Calculated properties

At the HSE06 level, GeSbSe in C2/m, monoclinic shows a calculated band gap of 0.59 eV.

At the r2SCAN level, Pa₃Al in I4/mmm, tetragonal shows a bulk modulus of 99 GPa.

At the r2SCAN+rVV10 level, La₅RuPb₂ in Pbam, orthorhombic shows a density of 7.88 g/cm³, an energy above competing phases of -34 meV/atom, a cohesive energy of 4.90 eV/atom and a states at Fermi level of 0.84 per eV per atom.

At the r2SCAN level, NaPt3O6 in Cmmm (remark: the magnetic order is undecided) shows a magnetic moment of 0.06 μB per atom.